Calculated properties

Task: estimate the SevenNet-l3i5 (machine-learned potential) result for Zn7S2Se5 in R3m.
Answer: lowest ω_opt(Γ) (< 0 if imaginary) 27.29 1/cm

Q: What does MACE-MPA-0+D3(BJ) (machine-learned potential) give for the potassium lithium tantalum oxide KLiTa2O6 in Cmmm?
A: The lowest ω_opt(Γ) (< 0 if imaginary) is -237.5 1/cm.

Q: What does PET-OMAD-S (machine-learned potential) give for 2H-copper indium oxide in P6_3/mmc (ε_biax = -2% in the (0001) plane)?
A: The lowest ω_opt(Γ) (< 0 if imaginary) is 32.45 1/cm.

Task: estimate the SevenNet-0 (machine-learned potential) result for CdZnSeTe in P3m1.
Answer: lowest ω_opt(Γ) (< 0 if imaginary) 39.56 1/cm

Task: estimate the EAM (force field) result for intermetallic W3Cu2Al4 in C222.
Answer: lowest ω_opt(Γ) (< 0 if imaginary) 50.89 1/cm

Q: What does Stillinger-Weber (force field) give for Cd2SSe in P3m1 (uniaxial ε_[0001] = +1.5%, ε_⊥ = 0)?
A: The lowest ω_opt(Γ) (< 0 if imaginary) is 83.84 1/cm.

Q: What does rigid-ion Morse (force field) give for Mg2SnGeO6 in R3?
A: The lowest ω_opt(Γ) (< 0 if imaginary) is 179.5 1/cm.

Q: What does CHGNet 0.3.0+D3(BJ) (machine-learned potential) give for Ga3Al2As3Sb2 in I-4m2 (at 1.5 GPa)?
A: The lowest ω_opt(Γ) (< 0 if imaginary) is 21.23 1/cm.

Task: estimate the DFT (PBEsol) result for MgCdNF in P3m1.
Answer: lowest ω_opt(Γ) (< 0 if imaginary) 65.31 1/cm

Task: estimate the SevenNet-0 (machine-learned potential) result for intermetallic CoPtNi3Al3 in Pm.
Answer: lowest ω_opt(Γ) (< 0 if imaginary) 72.33 1/cm

Task: estimate the SevenNet-l3i5 (machine-learned potential) result for the calcium tantalum oxide CaTaO3 in Pm-3m.
Answer: lowest ω_opt(Γ) (< 0 if imaginary) -90.58 1/cm

Q: What does DFT (PBEsol) give for the aluminum indium gallium arsenide AlInGa4As6 in Cm (ε_biax = +2.4% in the (001) plane)?
A: The lowest ω_opt(Γ) (< 0 if imaginary) is 54.94 1/cm.

Q: What does DFT (PBEsol) give for the calcium titanium niobium oxide Ca2TiNbO6 in P4/mmm?
A: The lowest ω_opt(Γ) (< 0 if imaginary) is -29.15 1/cm.

Task: estimate the DFT (PBEsol) result for Ge2SeTe in P4/mmm.
Answer: lowest ω_opt(Γ) (< 0 if imaginary) -99.49 1/cm

Task: estimate the PET-OMAD-S (machine-learned potential) result for Nb6WC2P5 in P3m1.
Answer: lowest ω_opt(Γ) (< 0 if imaginary) 61.77 1/cm

Q: What does MACE-MPA-0 (machine-learned potential) give for Sn3SSe2 in P-3m1 (at 3 GPa)?
A: The lowest ω_opt(Γ) (< 0 if imaginary) is 61.94 1/cm.

Q: What does PET-MAD-S 1.6 (machine-learned potential) give for the gallium aluminum phosphide GaAlP2 in P3m1 (uniaxial ε_[0001] = +1.6%, ε_⊥ = 0)?
A: The lowest ω_opt(Γ) (< 0 if imaginary) is 99.85 1/cm.

Q: What does DFT (PBEsol) give for nickel monosilicide in Pmmn (ε_biax = -1.2% in the (100) plane)?
A: The lowest ω_opt(Γ) (< 0 if imaginary) is 186.7 1/cm.

Q: What does DFT (PBE) give for cubic aluminium arsenide (ε_biax = -1.5% in the (001) plane)?
A: The lowest ω_opt(Γ) (< 0 if imaginary) is 351.2 1/cm and the one-third of the trace of the high-frequency dielectric tensor is 9.474.
Measurements on unstrained AlAs (sphalerite, F-43m) find an electronic permittivity of 8.16 (extrapolated to high frequency).

Q: What does DFT (PBEsol) give for intermetallic Ti3In in P6_3/mmc (using the Ti3Al cell parameters) (remark: doubtful: differences from other cells or methods may come from unequal k-meshes, smearings or other settings)?
A: The lowest ω_opt(Γ) (< 0 if imaginary) is 88.04 1/cm.

Task: estimate the SevenNet-l3i5 (machine-learned potential) result for intermetallic HfRe2 in P6_3/mmc (ε_biax = +1.5% in the (0001) plane).
Answer: lowest ω_opt(Γ) (< 0 if imaginary) 58.21 1/cm

Q: What does MACE-MPA-0 (machine-learned potential) give for the tin cadmium zinc oxide SnCdZn2O4 in Pm?
A: The lowest ω_opt(Γ) (< 0 if imaginary) is 57.50 1/cm.

Task: estimate the DFT (PBEsol) result for a two-dimensional structure of WTeSe (under an in-plane biaxial strain of +2.25%).
Answer: lowest ω_opt(Γ) (< 0 if imaginary) 77.36 1/cm

Q: What does DFT (PBEsol) give for AgCuNiIn in F-43m?
A: The lowest ω_opt(Γ) (< 0 if imaginary) is 142.9 1/cm.

Q: What does DFT-LDA give for intermetallic MoFe2Al in Fm-3m?
A: The lowest ω_opt(Γ) (< 0 if imaginary) is 209.6 1/cm.

Q: What does MACE-MPA-0 (machine-learned potential) give for In3P2Sb in I-4m2 (on the lattice of In3As2Sb)?
A: The lowest ω_opt(Γ) (< 0 if imaginary) is 55.81 1/cm.

Q: What does r2SCAN+rVV10 give for a two-dimensional structure of cobalt dibromide (remark: not the ground state; doubtful)?
A: The lowest ω_opt(Γ) (< 0 if imaginary) is 97.49 1/cm.

Task: estimate the PET-OMat-S (machine-learned potential) result for LaFe2BiO6 in R32.
Answer: lowest ω_opt(Γ) (< 0 if imaginary) -113.8 1/cm

Task: estimate the DFT (PBE) result for intermetallic NbV in Cmmm (under +2.25% shear between [100] and [001]).
Answer: lowest ω_opt(Γ) (< 0 if imaginary) 141.4 1/cm

Q: What does DFT (PBE) give for lead zirconate titanate 50/50 in P4/mmm?
A: The lowest ω_opt(Γ) (< 0 if imaginary) is -237.2 1/cm.

Task: estimate the DFT (PBE) result for InAlPSb in Pmm2.
Answer: lowest ω_opt(Γ) (< 0 if imaginary) 65.25 1/cm

Q: What does LDA+SOC give for AlB2-type ThAl2?
A: The lowest ω_opt(Γ) (< 0 if imaginary) is 148.2 1/cm.